Calculated properties

Compound; Case; Theory; Remark; log10 of the net rate per site in s⁻¹ at 150 °C, ignoring competing reactions; log10 of the net rate per site in s⁻¹ at 250 °C, ignoring competing reactions; log10 of the net rate per site in s⁻¹ at 350 °C, ignoring competing reactions
amorphous HfO2 with 6.7 OH per nm²; "reaction O-[C3H9Si]* + Hf(NO3)4 → O-Hf(NO3)3* + [C3H9Si]NO3 at a full inhibitor layer of (dimethylamino)trimethylsilane (bound by SiMe3(NMe2) + H* → SiC3H9* + C2H7N; 2.5 per nm²), 1.19 nm² cell, gas at 10 Pa"; transition-state theory on optB88-vdW//r2SCAN+rVV10; "not checked against measurements; one patch of a glass that a learned potential made; with estimated vibrations"; -16.4; -14.0; -12.3